Computed values

formula; method; remark; dissociation energy at 0 K [eV]
loss of H2O from TiF4(OH2) to give TiF4 in the gas phase; CCSD(T)//ωB97X-D3(BJ); "not checked against measurements; some of this molecule's thresholds have a large triples correction"; 0.51
gas-phase dissociation ZrCp(NMe2) → Zr(NMe2) + Cp; CCSD(T)//ωB97X-D3(BJ); "not checked against measurements; a ground state's spin is unsure"; 4.41